Within r²SCAN+rVV10, rock-salt CaO with 1 Ba for Ca in 16 formula units (stress-free, space group Im-3m, pseudocubic axes a ≤ b ≤ c) (remark: this method missed its lab check) is found to have a soft-mode frequency (E ∥ a) of 238 cm⁻¹, a polar soft-mode frequency ω<sub>SM</sub> along b of 238 cm⁻¹, a soft-mode frequency along the c axis of 238 cm⁻¹, a ratio of the soft-mode dielectric strength to the ionic permittivity along a of 0.64, a b-axis soft-mode contribution normalized to the b-axis ionic dielectric constant of 0.64 and a Δε<sub>soft</sub>/ε<sub>ion</sub> along c of 0.64.
Sr-deficient perovskite SrHfO<sub>3</sub> with 1 Sr-site vacancy and 2 Sr-site Gd per 8 f.u. (most stable of the arrangements considered, mechanically free, symmetry Pm, pseudocubic a, b, c from shortest to longest) was studied in r²SCAN+rVV10 (remark: this method missed its lab check), where its soft-mode frequency (E ∥ a) equals 85 cm⁻¹, its polar soft-mode frequency ω<sub>SM</sub> along b equals 206 cm⁻¹, its soft-mode frequency along the c axis equals 266 cm⁻¹, its ratio of the soft-mode dielectric strength to the ionic permittivity along a equals 0.19, its b-axis soft-mode contribution normalized to the b-axis ionic dielectric constant equals 0.21 and its Δε<sub>soft</sub>/ε<sub>ion</sub> along c equals 0.21.
TiO<sub>2</sub>:Sc,Mo (rutile, 2 Sc_Ti + 1 Mo_Ti in 16 f.u.) (lowest-energy configuration found, zero stress, Fmm2, ideal rutile axes a ≤ b) was studied in DFT (LDA) (remark: the same calculation in r2SCAN+rVV10 missed its lab check; the rutile cell can't hold a distortion that may lower it; functionals give different space groups; the cell is polar, so this may be a frozen ferroelectric's response; undoped rutile TiO2 comes out much too soft), where its soft-mode frequency (E ∥ a) equals 41 cm⁻¹, its polar soft-mode frequency ω<sub>SM</sub> along b equals 41 cm⁻¹, its soft-mode frequency along the c axis equals 55 cm⁻¹, its ratio of the soft-mode dielectric strength to the ionic permittivity along a equals 0.25, its b-axis soft-mode contribution normalized to the b-axis ionic dielectric constant equals 0.25 and its Δε<sub>soft</sub>/ε<sub>ion</sub> along c equals 0.67.
Within DFT (LDA), perovskite SrHfO<sub>3</sub> with 1 Zn and 2 Ta both substituting for Hf per 8 formula units (lowest-energy config. found, stress = 0, SG P-1, pseudocubic a ≤ b ≤ c) (remark: the same calculation in r2SCAN+rVV10 missed its lab check) is found to have a soft-mode frequency (E ∥ a) of 183 cm⁻¹, a polar soft-mode frequency ω<sub>SM</sub> along b of 186 cm⁻¹, a soft-mode frequency along the c axis of 192 cm⁻¹, a ratio of the soft-mode dielectric strength to the ionic permittivity along a of 0.13, a b-axis soft-mode contribution normalized to the b-axis ionic dielectric constant of 0.20 and a Δε<sub>soft</sub>/ε<sub>ion</sub> along c of 0.09.
Pb-alloyed SrTiO<sub>3</sub> perovskite with 2 Pb on the Sr sublattice per 8 formula units (single SQS, zero stress, space group Pm, pseudocubic axes a ≤ b ≤ c) was studied in DFT-PBEsol (remark: the same calculation in r2SCAN+rVV10 missed its lab check; the cell is polar, so this may be a frozen ferroelectric's response; its symmetry isn't settled; omits the quantum motion that keeps real SrTiO3 non-polar), where its soft-mode frequency (E ∥ a) equals 23 cm⁻¹, its polar soft-mode frequency ω<sub>SM</sub> along b equals 49 cm⁻¹, its soft-mode frequency along the c axis equals 49 cm⁻¹, its ratio of the soft-mode dielectric strength to the ionic permittivity along a equals 0.80, its b-axis soft-mode contribution normalized to the b-axis ionic dielectric constant equals 0.28 and its Δε<sub>soft</sub>/ε<sub>ion</sub> along c equals 0.10.
perovskite-type LaLuO<sub>3</sub> ((111) film at 0% biaxial strain, space group Pnma, pseudocubic axes a ≤ b ≤ c) was studied in DFT-PBEsol (remark: the same calculation in r2SCAN+rVV10 missed its lab check; r2SCAN+rVV10 missed a lab check of how strain shifts anatase's soft mode), where its soft-mode frequency (E ∥ a) equals 126 cm⁻¹, its polar soft-mode frequency ω<sub>SM</sub> along b equals 126 cm⁻¹, its soft-mode frequency along the c axis equals 85 cm⁻¹, its ratio of the soft-mode dielectric strength to the ionic permittivity along a equals 0.21, its b-axis soft-mode contribution normalized to the b-axis ionic dielectric constant equals 0.21 and its Δε<sub>soft</sub>/ε<sub>ion</sub> along c equals 0.50.
Within r²SCAN+rVV10, a perovskite SrTiO<sub>3</sub>/CaTiO<sub>3</sub> (110) superlattice (3 and 1 cation planes in turn, stress-free, space group Pnc2, pseudocubic axes a ≤ b) (remark: this method missed its lab check; the cell is polar, so this may be a frozen ferroelectric's response; omits the quantum motion that keeps real SrTiO3 non-polar) is found to have a soft-mode frequency (E ∥ a) of 65 cm⁻¹, a polar soft-mode frequency ω<sub>SM</sub> along b of 65 cm⁻¹, a soft-mode frequency along the c axis of 70 cm⁻¹, a ratio of the soft-mode dielectric strength to the ionic permittivity along a of 0.50, a b-axis soft-mode contribution normalized to the b-axis ionic dielectric constant of 0.50 and a Δε<sub>soft</sub>/ε<sub>ion</sub> along c of 0.42.
Within DFT-PBEsol, anatase TiO2 with 4 Zn for Ti and 8 Sb for Ti in 12 formula units (lowest arrangement found, stress-free, space group Cm, the ideal anatase cell's axes a ≤ b) (remark: the same calculation in r2SCAN+rVV10 missed its lab check) is found to have a soft-mode frequency (E ∥ a) of 249 cm⁻¹, a polar soft-mode frequency ω<sub>SM</sub> along b of 210 cm⁻¹ and a soft-mode frequency along the c axis of 346 cm⁻¹.
Within DFT-PBEsol, perovskite BaZrO<sub>3</sub> with 1 In and 1 Nb both substituting for Zr per 8 formula units (lowest-energy config. found, stress = 0, SG P-1, pseudocubic a ≤ b ≤ c) (remark: the same calculation in r2SCAN+rVV10 missed its lab check; its symmetry isn't settled) is found to have a soft-mode frequency (E ∥ a) of 82 cm⁻¹, a polar soft-mode frequency ω<sub>SM</sub> along b of 105 cm⁻¹, a soft-mode frequency along the c axis of 86 cm⁻¹, a ratio of the soft-mode dielectric strength to the ionic permittivity along a of 0.11, a b-axis soft-mode contribution normalized to the b-axis ionic dielectric constant of 0.51 and a Δε<sub>soft</sub>/ε<sub>ion</sub> along c of 0.19.
Within DFT-PBEsol, BaTiO<sub>3</sub> in the perovskite structure with 1 In and 1 F substituting for Ti and O, respectively, per 8 f.u. (most stable configuration found, fully relaxed, P1 symmetry, pseudocubic a ≤ b ≤ c) (remark: the same calculation in r2SCAN+rVV10 missed its lab check; the cell is polar, so this may be a frozen ferroelectric's response) is found to have a soft-mode frequency (E ∥ a) of 209 cm⁻¹, a polar soft-mode frequency ω<sub>SM</sub> along b of 156 cm⁻¹, a soft-mode frequency along the c axis of 152 cm⁻¹, a ratio of the soft-mode dielectric strength to the ionic permittivity along a of 0.48, a b-axis soft-mode contribution normalized to the b-axis ionic dielectric constant of 0.16 and a Δε<sub>soft</sub>/ε<sub>ion</sub> along c of 0.14.
a perovskite BaTiO<sub>3</sub>/BaSnO<sub>3</sub> (110) superlattice (3 and 1 cation planes in turn, stress-free, space group Pmm2, pseudocubic axes a ≤ b) was studied in r²SCAN+rVV10 (remark: this method missed its lab check; the cell is polar, so this may be a frozen ferroelectric's response), where its soft-mode frequency (E ∥ a) equals 75 cm⁻¹, its polar soft-mode frequency ω<sub>SM</sub> along b equals 75 cm⁻¹, its soft-mode frequency along the c axis equals 147 cm⁻¹, its ratio of the soft-mode dielectric strength to the ionic permittivity along a equals 0.37, its b-axis soft-mode contribution normalized to the b-axis ionic dielectric constant equals 0.37 and its Δε<sub>soft</sub>/ε<sub>ion</sub> along c equals 0.11.
Within r²SCAN+rVV10, TiO<sub>2</sub>:Mg,Sb (rutile, 2 Mg_Ti + 4 Sb_Ti in 12 f.u.) (lowest arrangement found, stress-free, space group Pmmn, the ideal rutile cell's axes a ≤ b) (remark: this method missed its lab check; undoped rutile TiO2 comes out much too soft) is found to have a soft-mode frequency (E ∥ a) of 70 cm⁻¹, a polar soft-mode frequency ω<sub>SM</sub> along b of 70 cm⁻¹, a soft-mode frequency along the c axis of 175 cm⁻¹, a ratio of the soft-mode dielectric strength to the ionic permittivity along a of 0.18, a b-axis soft-mode contribution normalized to the b-axis ionic dielectric constant of 0.18 and a Δε<sub>soft</sub>/ε<sub>ion</sub> along c of 0.15.
Within DFT-PBEsol, the 8-formula-unit perovskite SrZrO<sub>3</sub> cell containing 2 In in place of Zr and 1 vacant O site (most stable of the arrangements considered, mechanically free, symmetry Pm, pseudocubic a, b, c from shortest to longest) (remark: the same calculation in r2SCAN+rVV10 missed its lab check) is found to have a soft-mode frequency (E ∥ a) of 102 cm⁻¹, a polar soft-mode frequency ω<sub>SM</sub> along b of 142 cm⁻¹, a soft-mode frequency along the c axis of 227 cm⁻¹, a ratio of the soft-mode dielectric strength to the ionic permittivity along a of 0.15, a b-axis soft-mode contribution normalized to the b-axis ionic dielectric constant of 0.11 and a Δε<sub>soft</sub>/ε<sub>ion</sub> along c of 0.16.
perovskite BaTiO<sub>3</sub> with 1 Zn and 2 Ta both substituting for Ti per 8 formula units (most favorable arrangement found, cell and ions relaxed, space group Cm (No. 8), referred to pseudo-cubic axes a ≤ b ≤ c) was studied in r²SCAN+rVV10 (remark: this method missed its lab check; the cell is polar, so this may be a frozen ferroelectric's response), where its soft-mode frequency (E ∥ a) equals 106 cm⁻¹, its polar soft-mode frequency ω<sub>SM</sub> along b equals 89 cm⁻¹, its soft-mode frequency along the c axis equals 89 cm⁻¹, its ratio of the soft-mode dielectric strength to the ionic permittivity along a equals 0.34, its b-axis soft-mode contribution normalized to the b-axis ionic dielectric constant equals 0.15 and its Δε<sub>soft</sub>/ε<sub>ion</sub> along c equals 0.15.
Within r²SCAN+rVV10, an anatase TiO<sub>2</sub>/GeO<sub>2</sub> (001) superlattice (5 cation planes alternating with 1, at zero stress, I-4m2 space group, undistorted anatase axes ordered a ≤ b) (remark: this method missed its lab check) is found to have a soft-mode frequency (E ∥ a) of 261 cm⁻¹, a polar soft-mode frequency ω<sub>SM</sub> along b of 261 cm⁻¹, a soft-mode frequency along the c axis of 389 cm⁻¹, a ratio of the soft-mode dielectric strength to the ionic permittivity along a of 0.54, a b-axis soft-mode contribution normalized to the b-axis ionic dielectric constant of 0.54 and a Δε<sub>soft</sub>/ε<sub>ion</sub> along c of 0.84.
Within DFT-PBEsol, anatase TiO2 with 4 Zn for Ti and 8 Ta for Ti in 12 formula units (lowest arrangement found, stress-free, space group P-1, the ideal anatase cell's axes a ≤ b) (remark: the same calculation in r2SCAN+rVV10 missed its lab check) is found to have a soft-mode frequency (E ∥ a) of 230 cm⁻¹, a polar soft-mode frequency ω<sub>SM</sub> along b of 173 cm⁻¹, a soft-mode frequency along the c axis of 155 cm⁻¹, a ratio of the soft-mode dielectric strength to the ionic permittivity along a of 0.13, a b-axis soft-mode contribution normalized to the b-axis ionic dielectric constant of 0.15 and a Δε<sub>soft</sub>/ε<sub>ion</sub> along c of 0.15.